Calculated properties

* aqueous cleavage of the Si-C bond of Si(OH)3-CH=CH2 (a cluster model of a low-k film, as made or after a plasma) by water, neat H₂O, direct path not via an adduct, 3 added explicit H₂O: DLPNO-CCSD(T)/CBS//B3LYP-D4 plus ωB97M-V/SMD solvation (remark: this method missed its lab check; a lower path may exist) Gibbs free energy barrier at 25 °C (largest rise from the reactants or any preceding minimum) 178.8 kJ mol⁻¹, lg(k/s⁻¹) per bond from Eyring theory in pure H2O at 25 °C -18.5
* aqueous-phase scission of the germanium–tin bond in GeF3-SnH3 (a molecular model for GeSn) by HF, microsolvated by 3 extra waters, 1 mol/L etchant, associative route: r2SCAN-D4/SMD//B3LYP-D4 (remark: this method missed its lab check) Gibbs free energy barrier at 25 °C (largest rise from the reactants or any preceding minimum) 158.7 kJ mol⁻¹, log₁₀(k_TST/s⁻¹) per bond (25 °C, [etchant] = 1 M) -15.0
* aqueous oxidation of the Si-Si bond of Si(GeH3)2(OH)-SiH3 (a cluster model of SiGe) by HO2⁻, 1 M etchant, +3 explicit H2O, multi-step oxidation: ωB97M-V/SMD//B3LYP-D4 (remark: this method missed its lab check) Gibbs free energy barrier at 25 °C (largest rise from the reactants or any preceding minimum) 44.8 kJ mol⁻¹, log₁₀(k_TST/s⁻¹) per bond (25 °C, [etchant] = 1 M) 4.9, common logarithm of the per-bond second-order rate constant k2 in L mol⁻¹ s⁻¹ (Eyring theory, 25 °C, infinite dilution) 7.8
* aqueous cleavage of the Si-Si bond of Si(OH)-Si under the dimer of a nine-atom cage cut from Si(100) and capped with H (a cluster model of silicon) by HF, microsolvated by 3 extra waters, 1 mol/L etchant, associative route: ωB97M-V/SMD//B3LYP-D4 (remark: this method missed its lab check) Gibbs free energy barrier at 25 °C (largest rise from the reactants or any preceding minimum) 72.8 kJ mol⁻¹, log₁₀(k_TST/s⁻¹) per bond (25 °C, [etchant] = 1 M) 0.0, common logarithm of the per-bond second-order rate constant k2 in L mol⁻¹ s⁻¹ (Eyring theory, 25 °C, infinite dilution) 0.0